With r2SCAN, we obtain for the (100) surface of YZrAs (I4/mmm) (6.1 Å film) a specific surface energy of 1.47 J m⁻². With PBEsol, we obtain for the (100) surface of RhNi3 (I4/mmm) (3.5 Å film) a specific surface energy of 2.58 J m⁻². Calculations on the (110) surface plane of Pd₄NiAl₅ (P4/mmm, no. 123) (6.3 Å film) with PBEsol yield a specific surface energy of 1.47 J m⁻². With LDA, we obtain for the (101̄0) surface plane of NiAs-type cobalt(II) sulfide (14.3 Å film) (remark: doubtful: it includes the strain energy of another functional's geometry) a specific surface energy of 0.81 J m⁻². Calculations on the (001) surface plane of rock salt yttrium antimonide (Fm3̄m, no. 225) (15.3 Å film) with HSE12 (remark: doubtful: it includes the strain energy of another functional's geometry) yield a specific surface energy of 0.59 J m⁻². Calculations on the (001) surface plane of Ru₄Ni (Immm, no. 71) (19.6 Å film) with LDA (remark: doubtful: it includes the strain energy of another functional's geometry) yield a specific surface energy of 3.24 J m⁻². Calculations on the (0001) surface of Ni3Sn-type La3Al (P63/mmc) (8.1 Å film) with LDA (remark: doubtful: it includes the strain energy of another functional's geometry) yield a specific surface energy of 0.99 J m⁻². With r2SCAN+SOC, we obtain for the (101̄0) surface plane of Y₃AuZn₂ (P3̄m1, no. 164) (13.0 Å film) a specific surface energy of 1.25 J m⁻². With PET-OMAD-S (machine-learned potential), we obtain for the (100) surface plane of Mg₃Hg₂Se₅ (I4̄m2, no. 119) (6.4 Å film) a specific surface energy of 0.38 J m⁻². Calculations on the (110) surface of Fe5Sb4 (I4/m) (13.1 Å film) with PBEsol yield a specific surface energy of 0.65 J m⁻². Calculations on the (10-11) surface of LaYO3 (P6/mmm) (8.1 Å film) with r2SCAN yield a specific surface energy of 0.77 J m⁻². Calculations on the (101̄1) surface plane of Ti₇Cr₆ (R3̄m, no. 166) (12.3 Å film) with r2SCAN yield a specific surface energy of 2.55 J m⁻². With PBEsol, we obtain for the (100) surface plane of Cs₂SnCl₄Br₂ (I4/mmm, no. 139) (7.5 Å film) a specific surface energy of 0.09 J m⁻². Calculations on the (10-10) surface of Zr3IrGa5 (P-62m) (23.0 Å film) with r2SCAN+SOC (remark: doubtful: it includes the strain energy of another functional's geometry) yield a specific surface energy of 1.51 J m⁻². With HSE06, we obtain for the (110) surface plane of SnSTe (Imma, no. 74) (11.1 Å film) (remark: doubtful: it includes the strain energy of another functional's geometry) a specific surface energy of 0.13 J m⁻². Calculations on the (100) surface plane of CaPt₂AlSi (P4/nmm, no. 129) (12.4 Å film) with PET-OMat-S (machine-learned potential) yield a specific surface energy of 0.99 J m⁻². With HSE06, we obtain for the (101̄0) surface plane of AuCu₅ (P6̄2m, no. 189) (11.7 Å film) (remark: doubtful: it includes the strain energy of another functional's geometry) a specific surface energy of 1.36 J m⁻². Calculations on the (112̄0) surface plane of Ta₂VC₂ (R3̄m, no. 166) (6.1 Å film) with HISS+SOC (remark: doubtful: it includes the strain energy of another functional's geometry) yield a specific surface energy of 3.82 J m⁻². With PBEsol, we obtain for the (101) surface plane of Ti₅CrRh₄ (P4/mmm, no. 123) (11.7 Å film) a specific surface energy of 2.64 J m⁻². Calculations on the (110) surface plane of Zr₂AsN (P4/mmm, no. 123) (7.6 Å film) with PET-OMat-S (machine-learned potential) yield a specific surface energy of -0.07 J m⁻². With GAM, we obtain for the (100) surface of Fe3Pt2Ni (C2/m) (6.4 Å film) (remark: doubtful: it includes the strain energy of another functional's geometry) a specific surface energy of 1.34 J m⁻². Calculations on the (010) surface plane of Ba₂ZnNAs (P2₁/m, no. 11) (8.3 Å film) with PBEsol+D3(BJ) (remark: doubtful: it includes the strain energy of another functional's geometry) yield a specific surface energy of 1.19 J m⁻². Calculations on the (11-20) surface of Nb2Ru (P-3m1) (4.5 Å film) with vdW-DF2 (remark: doubtful: it includes the strain energy of another functional's geometry) yield a specific surface energy of 1.92 J m⁻². With PBEsol, we obtain for the (10-11) surface of Ta2Mo5 (R-3m) (7.6 Å film) a specific surface energy of 3.57 J m⁻². With WC, we obtain for the (110) surface plane of NbNi₂Al₃ (P4/mmm, no. 123) (4.0 Å film) a specific surface energy of 2.03 J m⁻². With rVV10, we obtain for the (100) surface plane of CaRhSiN (P4/nmm, no. 129) (5.8 Å film) (remark: doubtful: it includes the strain energy of another functional's geometry) a specific surface energy of 1.51 J m⁻². Calculations on the (112̄0) surface plane of LiAgC₂ (P6̄m2, no. 187) (7.5 Å film) with PBEsol yield a specific surface energy of 0.27 J m⁻². With MACE-MPA-0 (machine-learned potential), we obtain for the (100) surface of LaMnSi (P4/nmm) (6.0 Å film) a specific surface energy of 0.93 J m⁻². With SevenNet-0 (machine-learned potential), we obtain for the (100) surface plane of ScHf₂Zn₉ (C2/m, no. 12) (8.4 Å film) a specific surface energy of 1.25 J m⁻². With r2SCAN+SOC, we obtain for the (110) surface of Y4RuPt3 (P4/mmm) (12.1 Å film) (remark: doubtful: it includes the strain energy of another functional's geometry) a specific surface energy of 1.31 J m⁻². Calculations on the (010) surface plane of In₅P₂As₂Sb (Cm, no. 8) (6.5 Å film) with r2SCAN yield a specific surface energy of 0.61 J m⁻². With r2SCAN, we obtain for the (010) surface plane of wolframite-type gallium niobate (11.1 Å film) a specific surface energy of 1.23 J m⁻².